Simulation summary

| crystal | symmetry | case | theory | remark | A_iso(¹⁹³Ir) [MHz] |
|---|---|---|---|---|---|
| wurtzite GaN | #186 | point defect Ir_{Ga}, charge 0, spin 1, about Cs symmetry, nucleus: Ir with 4 N at 2.02 to 2.13 Å, part of the defect and with the most spin | PBEsol on HSE06 geometries | transition-metal guests' couplings missed their lab check; much of the isotropic part may be the PAW potential's error; the PAW potential made test molecules' isotropic parts too large; the orbital term is left out, and may be large; the isotropic part lacks core polarization | -28.9 |
| monoclinic HfO2 | - | point defect Ir_{Hf}, charge +2, spin 3/2, about C1 symmetry, nucleus: Ir with 6 O at 1.86 to 2.01 Å, part of the defect and with the most spin | DD-PBE0 on HSE06 geometries | transition-metal guests' couplings missed their lab check; the ground state is unsure; much of the isotropic part may be the PAW potential's error; the PAW potential made test molecules' isotropic parts too large; the orbital term is left out, and may be large; the isotropic part lacks core polarization | -72.6 |